Computed values

At the HISS level, La on Hf's site next to interstitial H in monoclinic HfO2 (P21/c) (net spin 1 μB at charge +1 and 0 μB at charge 0, in a metastable form at charge 0) (remark: the host also self-traps holes; such barriers missed their lab check, and real ones can be far lower) shows a classical capture barrier from the configuration-coordinate curves (hole capture at charge 0) of 0.02 eV and a Marcus capture barrier (hole capture at charge 0) of 0.04 eV. According to DD-r2SCAN, Rh_Si in beta-Si3N4 (total magnetic moment 0 μB for q = -3 and 1 μB for q = -4) (remark: one charge is never the lowest (negative U); the spin is unsure; an unsure charge correction; such barriers missed their lab check, and real ones can be far lower) has a classical capture barrier from the configuration-coordinate curves (electron capture at charge -3) of 0.23 eV and a Marcus capture barrier (electron capture at charge -3) of 0.11 eV.